{"formula": "YNi4Al", "sg": "Cmmm", "case": "neutral Y vacancy, 36-atom cell, from the pure elements", "xc": "r²SCAN", "formation energy [eV]": 4.7}
{"formula": "Al5Ba5P", "sg": "P-6m2", "case": "neutral missing P atom, 44-atom cell, from the pure elements", "xc": "r²SCAN", "formation energy [eV]": 2.9}
{"formula": "MoSi2C3", "sg": "P63mc", "case": "neutral C vacancy (next to 3 Mo and 1 Si), 48-atom cell, from the pure elements", "xc": "PBEsol", "formation energy [eV]": 0.9}
{"formula": "Al3CuRu", "sg": "I4mm", "case": "neutral interstitial O atom, 25-atom cell, from the pure elements", "xc": "r²SCAN", "remark": "doubtful", "formation energy [eV]": -2.4}
{"formula": "InLa2Si2", "sg": "P4/mbm", "case": "neutral La antisite on the In site, 30-atom cell, from the pure elements", "xc": "r²SCAN", "formation energy [eV]": 0.2}
{"formula": "Ga2Au4Mg2Sr3", "sg": "P-3m1", "case": "neutral missing Sr atom (next to 6 Au, 3 Ga and 3 Mg), 44-atom cell, from the pure elements", "xc": "optB88-vdW", "remark": "doubtful: it includes the strain energy of another functional's geometry", "formation energy [eV]": 2.6}
{"formula": "Y3PdZn3Si2", "sg": "P31m", "case": "neutral Zn-on-Si antisite, 27-atom cell, from the pure elements", "xc": "PET-OMAD-S (machine-learned potential)", "formation energy [eV]": 1.2}
{"formula": "Ga4In3P5As2", "sg": "Cm", "case": "neutral interstitial F atom, 42-atom cell, from the pure elements", "xc": "r²SCAN", "formation energy [eV]": -1.5}
{"formula": "Sn2ZnCd3O8", "sg": "Imm2", "case": "neutral Cd antisite on the Sn site, 28-atom cell, from the pure elements", "xc": "HSE06", "remark": "doubtful: it includes the strain energy of another functional's geometry", "formation energy [eV]": 5.9}
{"formula": "CoNbTe2", "sg": "P3m1", "case": "neutral missing Nb atom, 36-atom cell, from the pure elements", "xc": "r²SCAN+rVV10", "formation energy [eV]": 2.7}
{"formula": "Sn2Ni8Sb", "sg": "Immm", "case": "neutral missing Ni atom (10-fold site), 33-atom cell, from the pure elements", "xc": "PBEsol", "formation energy [eV]": 0.6}
{"formula": "K2Ca2SbBi", "sg": "P4mm", "case": "neutral Sb antisite on the Bi site, 24-atom cell, from the pure elements", "xc": "HSE06", "remark": "doubtful: it includes the strain energy of another functional's geometry", "formation energy [eV]": -0.3}
{"formula": "Hf3Rh4In", "sg": "R-3m", "case": "neutral Hf vacancy (14-fold site), 32-atom cell, from the pure elements", "xc": "HSE06", "remark": "doubtful: it includes the strain energy of another functional's geometry", "formation energy [eV]": 2.6}
{"formula": "CoIr4", "sg": "C2/m", "case": "neutral Co antisite on the Ir site, 30-atom cell, Co-rich", "xc": "PBEsol", "remark": "doubtful: it relaxed to a cell whose proportions differ from the given one's by over 8%", "formation energy [eV]": 0.2}
{"formula": "SnGa2Y5", "sg": "Fmmm", "case": "neutral missing Y atom (3-fold site), 32-atom cell, from the pure elements", "xc": "HSE06", "remark": "doubtful: it includes the strain energy of another functional's geometry", "formation energy [eV]": 2.2}
{"formula": "TiPt3Se8", "sg": "P-3m1", "case": "neutral Ti-on-Pt antisite (site 1 of 2), 36-atom cell, from the pure elements", "xc": "rMS-RPBEl", "remark": "doubtful: it includes the strain energy of another functional's geometry", "formation energy [eV]": -1.6}
{"formula": "Hf3ZrC4", "sg": "Pm-3m", "case": "neutral Hf vacancy, 32-atom cell, from the pure elements", "xc": "HSE06", "remark": "doubtful: it includes the strain energy of another functional's geometry", "formation energy [eV]": 10.5}
{"formula": "AlTiN", "sg": "I-4m2", "case": "neutral Ti antisite on the Al site, 30-atom cell, from the pure elements", "xc": "PBEsol", "formation energy [eV]": -1.9}
{"formula": "Mg2Cd2S3Se", "sg": "Cm", "case": "neutral Mg interstitial, 32-atom cell, from the pure elements", "xc": "r²SCAN", "formation energy [eV]": 1.3}
{"formula": "Ti6Rb2O13", "sg": "C2/m", "case": "neutral missing Ti atom (site 1 of 3), 42-atom cell, from the pure elements", "xc": "SevenNet-l3i5 (machine-learned potential)", "formation energy [eV]": 12.2}
{"formula": "Pt8LaSr3", "sg": "Cm", "case": "neutral interstitial C atom, 36-atom cell, from the pure elements", "xc": "PBEsol", "formation energy [eV]": 2.0}
{"formula": "Sc2Co6B", "sg": "Fm-3m", "case": "neutral B-on-Co antisite, 36-atom cell, from the pure elements", "xc": "BEEF-vdW", "remark": "doubtful: it includes the strain energy of another functional's geometry", "formation energy [eV]": -0.4}
{"formula": "SnZn5Ca6", "sg": "Immm", "case": "neutral missing Ca atom (next to 6 Ca, 2 Sn and 6 Zn), 24-atom cell, from the pure elements", "xc": "r²SCAN", "formation energy [eV]": 1.5}
{"formula": "CuPtMg4", "sg": "I422", "case": "neutral missing Cu atom, 48-atom cell, from the pure elements", "xc": "r²SCAN+SOC", "remark": "doubtful: it includes the strain energy of another functional's geometry", "formation energy [eV]": 0.7}
{"formula": "In3RhCa2", "sg": "R-3m", "case": "neutral In antisite on the Rh site, 24-atom cell, from the pure elements", "xc": "HSE06", "remark": "doubtful: it includes the strain energy of another functional's geometry", "formation energy [eV]": 0.8}
{"formula": "Ga2Al2NP3", "sg": "P1", "case": "neutral P vacancy (site 2 of 3), 32-atom cell, from the pure elements", "xc": "SevenNet-0 (machine-learned potential)", "formation energy [eV]": 1.7}
{"formula": "WTiMo2Se8", "sg": "Pmm2", "case": "neutral Mo interstitial, 24-atom cell, from the pure elements", "xc": "HSE06", "remark": "doubtful: it includes the strain energy of another functional's geometry", "formation energy [eV]": 2.8}
{"formula": "Ba2Ag4SbAs3", "sg": "P-4m2", "case": "neutral As vacancy (4-fold site), 30-atom cell, from the pure elements", "xc": "HSE06", "remark": "doubtful: it includes the strain energy of another functional's geometry", "formation energy [eV]": 0.2}
{"formula": "Y5SiSe5", "sg": "P-1", "case": "neutral missing Y atom (site 3 of 3), 33-atom cell, from the pure elements", "xc": "PBEsol", "remark": "doubtful: it relaxed to a cell whose proportions differ from the given one's by over 8%", "formation energy [eV]": 4.4}
{"formula": "PdNi3N", "sg": "C2/m", "case": "neutral N vacancy, 30-atom cell, from the pure elements", "xc": "HSE06", "remark": "doubtful: it includes the strain energy of another functional's geometry", "formation energy [eV]": 0.6}
{"formula": "Ge2Si", "sg": "P-3m1", "case": "neutral Ge vacancy (next to 3 Ge and 1 Si), 24-atom cell, Ge-rich", "xc": "PBEsol", "remark": "doubtful", "formation energy [eV]": 2.3}
{"formula": "CaLa2In9", "sg": "P4/mmm", "case": "neutral In vacancy (site 1 of 4), 24-atom cell, from the pure elements", "xc": "MS0", "remark": "doubtful: it includes the strain energy of another functional's geometry", "formation energy [eV]": 1.0}